Computed values

1. gaseous Ru(tmm)Cl2(CO)2, tmm: trimethylenemethane: PW6B95-D3(BJ)//ωB97X-D3(BJ) (remark: a species has a lower, rearranged form) S–T gap (E_triplet − E_singlet) 75.1 kJ/mol
2. gaseous Rh(OH)3: ωB97M-V//ωB97X-D3(BJ) S–T gap (E_triplet − E_singlet) 32.0 kJ/mol